Compound  System  Functional  Remark  Quadrupole coupling C_Q of ⁷¹Ga [MHz]
a-InGaZnO<sub>4</sub> at a low density of 4.75 g/cm³  Ga atom (bonded to 4 O at 1.82 to 1.86 Å), defect-free quenched configuration #8  HSE06 on r2SCAN geometries  such values missed their lab check; a learned potential made the glass  -9.0